HfAl5 (Cmmm), +2% strain along [001], no Poisson relaxation
functional: r2SCAN
average nearest-neighbor distance ⟨dNN⟩: 2.842 angstrom
minimum first-shell distance around Hf: 2.847 angstrom
largest Hf–ligand distance in the first coordination shell: 2.946 angstrom

AuCu2VSe4 (P-42m), fixed AgCu2VSe4 cell
functional: r2SCAN
average nearest-neighbor distance ⟨dNN⟩: 2.401 angstrom
average distance from the Au site to its 4 nearest neighbors: 2.600 angstrom

Cr2AlB (P63/mmc), +1.6% uniaxial strain along [11-20], other dimensions held
functional: r2SCAN
average nearest-neighbor distance ⟨dNN⟩: 2.160 angstrom
minimum first-shell distance around Cr: 2.003 angstrom
largest Cr–ligand distance in the first coordination shell: 2.014 angstrom

ordered Sn0.5Si0.5O2 (I-4), +4.5% (001) biaxial strain, out-of-plane dimension fixed
functional: HSE06
average nearest-neighbor distance ⟨dNN⟩: 1.673 angstrom
minimum first-shell distance around O: 1.623 angstrom
largest O–ligand distance in the first coordination shell: 1.623 angstrom